First-principles data

When triclinic Al9 Ga12 Ge2 P19 (P1) (small pair separation) is calculated with DFT-HSE06, the computed widest band gap in the vicinity of the Fermi level is 0.921 eV and the computed HOMO-LUMO gap is 0.710 eV.

We ran EV93 on a free-standing 2D crystal of monoclinic Bi1 In2 Sb1 Te6 (Pm) (1L) and found that its computed E$_g$^dir is 0.935 eV.

When the (010) surface of CdZnS2 (Pmc21) (13.8 Å film) is calculated with DFT-HSE06, the E$_{vac}$ − E$_{VBM}$ is 6.48 eV.

When Pb substituting for Sb in Au7AgIn2Sb2 (I4/mmm) (1 in 4) is calculated with DFT-PBEsol, the cell parameter a is 3.976 Å, the cell parameter along the c axis is 33.41 Å, the average nearest-neighbor distance at the 5-coordinate dopant site is 2.830 Å and the atomic volume change ΔΩ/Ω$_0$ is 1.378 %.